LAK on r²SCAN geometries run on amorphous-phase InGaZnO4, O atom (bonded to 1 In, 2 Ga and 1 Zn; to 2 Ga and 1 Zn without the defect; 3.46 Å from the defect) at interstitial H (charge -1; as a hydroxyl; nearest metals Ga at 2.4 Å, Ga at 2.6 Å, Zn at 2.9 Å, In at 2.9 Å and Zn at 3.0 Å) (remark: such values missed their lab check; a learned potential made the glass; it may ionize in a larger cell; metals trap two of the electrons, and in HSE06 such forms are almost never as stable as charge +1; includes a lasting rearrangement of the glass) finished: ¹⁷O quadrupole coupling C_Q (eQV_zz/h) = 3.60 MHz